Simulation summary

At the r2SCAN ΔSCF on r2SCAN+rVV10 geometries level, an N atom (in NH3, which has no bond to the surface; bonded to 3 H; accepting an H bond from O) of reacted NH2 (turned into NH3 (with H from the slab, with no bond to the surface)) on (111) surface of TiN with a full oxygen overlayer where the next nitrogen layer would lie and hydrogen on every third oxygen atom (coverage 1.08 × 10¹⁴ cm⁻²) (remark: not checked against measurements; an idealized termination; other products may be lower) shows an initial-state N 1s binding energy shift (vs. N bound to 3 H in gaseous NH3, work function of the adsorbate-free surface added) of 1.08 eV.
According to r2SCAN ΔSCF on r2SCAN+rVV10 geometries, an N atom (bonded to 2 C and Si) of intact adsorbed SiH(NMe2)3 on clean NiAl(110) surface (coverage 1.08 × 10¹⁴ cm⁻²) (remark: not checked against measurements; at best metastable, as a reacted form is lower) has an initial-state part of the N 1s shift (relative to N bonded to 2 C and Si in gaseous SiH(NMe2)3, after adding the adsorbate-free surface's work function) of 2.45 eV.
According to r2SCAN ΔSCF, substitutional N (N_Si) in diamond cubic Si [#227] (charge +1, atom: N with 4 Si at 2.02 to 2.03 Å, part of the defect) (remark: such values missed their lab check; one k-point can split like atoms by about 0.3 eV) has an initial-state term of ΔEB(N 1s) (reference: N on the Si site, defect charge -1) of 2.53 eV.
According to r2SCAN ΔSCF on r2SCAN+rVV10 geometries, an N atom (in C8H25N4Ti, which has no bond to the surface; bonded to H, 2 C and Ti) of reacted Ti(NMe2)4 (turned into C8H25N4Ti (with H from the slab, with no bond to the surface)) on Ru(0001) slab with H adatoms in threefold fcc sites at full monolayer coverage (coverage 0.99 × 10¹⁴ cm⁻²) (remark: not checked against measurements; other products may be lower) has an initial-state part of the N 1s shift (relative to N bonded to 2 C and Ti in gaseous Ti(NMe2)4, after adding the adsorbate-free surface's work function) of 4.21 eV.